[rev-vdW-DF2] Co2LuYC2 (space group Fmmm, no. 69) (remark: doubtful: it includes the strain energy of another functional's geometry): formation energy referenced to the P42/mmc phases of YCoC and LuCoC = 3.518 meV per atom